Simulation summary

At the PBE+U level, GdIn4Mn [Cmcm] shows a V/N of 23.9 Å³/atom. At the DFT (r2SCAN) level, CdO3Sn2 [C2/m] shows a V/N of 17.7 Å³/atom.